1. AlN (wurtzite), Be content 4.17% and Zr content 4.17% of cation sites, fully relaxed, single Al44Be2Zr2N48 SQS: DFT-LDA static relative permittivity εr normal to c at constant strain 8.62, static dielectric constant along c at fixed strain 10.48